Computed values

3C-SiC, Si_i, 3C structure, net charge +3, tetrahedral (T_d) configuration; RPBE at r2SCAN's lattice; mean separation of the defect's silicon atom from 4 neighbouring carbon atoms: 1.836 Å